First-principles data

compound; system; functional; remark; result
Al(CH3) adsorbed on Rh(211); -; r2SCAN+rVV10//rev-vdW-DF2; "the same calculation in rev-vdW-DF2 missed its lab check; the slab's lower magnetic state isn't used"; energy of formation from Al(s), CH4(g) and H2(g) -2.14 eV
a Si vacancy near the interface of SiO2 on Si(001) (model 3); 2.0 Å into the Si from interface 2, at a site bonded to 4 Si, Fermi level at the VBM of Si, against Si; HISS; "one site in one model; not checked against measurements"; ΔEf, charge state +1 3.98 eV
N2 molecule at an interstitial site in amorphous InGaZnO with an In:Ga:Zn ratio of 4:1:1; at a site beside a void where it rests at charge 0 as an N2 molecule, with N bonded to no metal, and N bonded to no metal, Fermi level at the conduction band minimum, against N2 gas; HISS; "a learned potential made the glass; not checked against measurements; without dispersion; one site in one model"; ΔEf (charge 0) 1.38 eV
CH3CH2CH2 adsorbed on Mo(110); -; RPBE//rev-vdW-DF2; the same calculation in rev-vdW-DF2 missed its lab check; formation energy (reference species: CH4(g), H2(g)) 2.10 eV
atomic H adsorbed on Si-terminated tetragonal MoSi2(112) precovered with 7.3 H per nm²; 1.24 nm² cell; r2SCAN+rVV10//rev-vdW-DF2; the same calculation in rev-vdW-DF2 missed its lab check on clean surfaces; "ΔE_form, H2(g) reference -0.35 eV; ΔE_ads relative to the clean surface (positive = weaker adsorption) 0.28 eV"
SiBrCl bound to the Si-terminated (210) face of HfSi (unit cell with b < c < a); -; rev-vdW-DF2; this method missed its lab check; ΔE_form (ref. HCl(g), SiH4(g), HBr(g), H2(g)) -2.99 eV
O interstitial in amorphous Ga-Zn-O (Ga:Zn = 1:5); at a site where it rests at charge 0 as a peroxide ion, with O bonded to Ga at 1.93 Å, Zn at 2.03 Å, Zn at 2.18 Å, and O bonded to Zn at 2.07 Å, Ga at 2.25 Å, Fermi level at the conduction band minimum, against ½O2; r²SCAN; "a learned potential made the glass; not checked against measurements, and a related check on crystals missed; one site in one model"; "ΔEf (charge 0) 0.94 eV; ΔEf (charge -2) -1.12 eV"
substitutional fluorine impurity (F_O) in amorphous InGaZnO4 prepared by melt quenching at 270 K/ps; at an O site originally bonded to Ga at 1.90 Å, Zn at 1.98 Å, Zn at 2.05 Å, In at 2.19 Å, Fermi level at the conduction band minimum, against ½F2 and ½O2; HSE06 (relaxed in HSE06); "a learned potential made the glass; not checked against measurements; one site in one model"; ΔEf (charge +1) -0.72 eV
Pt(CH3) adsorbed on the Pt (111) facet; -; rev-vdW-DF2; this method missed its lab check; energy of formation from Pt(s), CH4(g) and H2(g) 1.12 eV
P adatom on the Al-terminated (110) surface of γ-TiAl; -; RPBE//rev-vdW-DF2; the same calculation in rev-vdW-DF2 missed its lab check; formation energy (reference species: PH3(g), H2(g)) -1.12 eV
atomic silicon adsorbed on ruthenium (10-15); -; optB88-vdW//rev-vdW-DF2; the same calculation in rev-vdW-DF2 missed its lab check; formation energy (reference species: SiH4(g), H2(g)) -2.13 eV
cyclo[C(CCH3)CCCHCH] adsorbed on Ni/Si-terminated NiSi(111); -; rev-vdW-DF2; this method missed its lab check; formation energy (reference species: CH4(g), H2(g)) 7.10 eV
interstitial O in amorphous In-Ga-Zn oxide (In:Ga:Zn = 2:1:2); at a site where it rests at charge 0 as a peroxide ion, with O bonded to Ga at 1.88 Å, Zn at 2.01 Å, and O bonded to In at 2.12 Å, Zn at 2.16 Å, In at 2.50 Å, Fermi level at the conduction band minimum, against ½O2; DD-PBE0; "a learned potential made the glass; not checked against measurements, and a related check on crystals missed; a single hole may be bound too weakly; one site in one model"; ΔEf (charge -1) 0.24 eV
Rh(CH3C(O)CHC(CH2)O)(acac)2 adsorbed on Si-terminated MnP-type RhSi(011) (axes b < a < c); acac: acetylacetonate; rev-vdW-DF2; this method missed its lab check; ΔEf [Rh(s), CH4(g), H2O(g), H2(g) reference] 13.31 eV
interstitial F in amorphous Ga-Zn oxide (Ga:Zn = 2:1); at a site where it rests at charge -1 as a fluoride ion, with F bonded to Ga at 1.87 Å, Fermi level at the conduction band minimum, against ½F2; DD-PBE0; "a learned potential made the glass; not checked against measurements; one site in one model"; ΔEf (charge -1) -4.25 eV
atomic boron adsorbed on iridium (211); -; rev-vdW-DF2; this method missed its lab check; formation energy (reference species: BH3(g), H2(g)) -2.22 eV